Computed values

At the r2SCAN level, a (100)-oriented surface of VO2 in C2, No. 5 shows a surface energy per unit area of 0.82 J/m2.

At the r²SCAN+rVV10 level, a (001)-oriented surface of ordered CdSe0.2S0.8 in I-4m2, No. 119 shows a surface energy per unit area of 0.66 J/m2.

According to r2SCAN, a (111)-oriented surface of LaNiSi2 in Cmcm, No. 63 (spin-restricted) has a surface energy per unit area of 1.32 J/m2.

According to r²SCAN+rVV10, a (21-30)-oriented surface of SrMo3Te3 in P63/m, No. 176 has a surface energy per unit area of 0.61 J/m2.

According to r2SCAN, a (110)-oriented surface of Co12Pt17 in I-43m, No. 217 has a surface energy per unit area of 1.78 J/m2.

At the r2SCAN level, a (10-11)-oriented surface of Tl3AsSe3 in R3m, No. 160 shows a surface energy per unit area of 0.14 J/m2.

According to r2SCAN, a (11-20)-oriented surface of wurtzite ZnTe in P63mc, No. 186 has a surface energy per unit area of 0.27 J/m2. Experimentally, ZnTe (F-43m) has a surface energy of 0.56 J/m² ((110) face, fracture energy, fracture experiments).

According to r2SCAN, a (321)-oriented surface of Ag2SiP2 in I-42d, No. 122 has a surface energy per unit area of 0.87 J/m2.

At the r2SCAN level, the (221) surface of Rh3Ir in Pm-3m shows a surface energy per unit area of 2.61 J/m2.

According to r²SCAN+rVV10, the (0001) surface of K4BeAs2 in R-3m has a surface energy per unit area of 0.23 J/m2.

According to r2SCAN, a (311)-oriented surface of sulvanite-type Cu3VTe4 in P-43m, No. 215 (remark: may be polar) has a surface energy per unit area of 0.53 J/m2.

According to r²SCAN+rVV10, a (010)-oriented surface of Tl2CdBr2Cl2 in Ama2, No. 40 has a surface energy per unit area of 0.24 J/m2.

At the r2SCAN level, a (10-10)-oriented surface of CuIr2O6 in P321, No. 150 shows a surface energy per unit area of 1.45 J/m2.

At the r²SCAN+rVV10 level, a (11-20)-oriented surface of BaNbS3 in P63/mmc, No. 194 shows a surface energy per unit area of 0.50 J/m2.

At the r²SCAN+rVV10 level, the (112) surface of AgGaSe2 in P-4m2 shows a surface energy per unit area of 0.42 J/m2.

At the r2SCAN level, a (111)-oriented surface of In2SbSe in P4/mmm, No. 123 shows a surface energy per unit area of 0.40 J/m2.

According to r2SCAN, a (11-26)-oriented surface of NaOCN in R3m, No. 160 has a surface energy per unit area of 0.38 J/m2.

According to r2SCAN, the (010) surface of TiSn2 in Fddd has a surface energy per unit area of 0.93 J/m2.

According to r2SCAN, a (331)-oriented surface of TiCoRuAl in F-43m, No. 216 (spin-restricted) (remark: may be polar) has a surface energy per unit area of 3.05 J/m2.

At the r2SCAN level, the (101) surface of Nb2N3 in Pnma shows a surface energy per unit area of 1.71 J/m2.

At the r2SCAN level, a (10-12)-oriented surface of Ta3SiC2 in P63/mmc, No. 194 shows a surface energy per unit area of 2.04 J/m2.

According to LDA, a (001)-oriented surface of Ti3AlN in Cmcm, No. 63 has a surface energy per unit area of 2.31 J/m2.

According to r2SCAN, a (11-20)-oriented surface of Sr3GdRhO6 in R-3c, No. 167 has a surface energy per unit area of 0.96 J/m2.

At the r2SCAN level, a (100)-oriented surface of Ag8GaAl2 in P21/m, No. 11 shows a surface energy per unit area of 0.90 J/m2.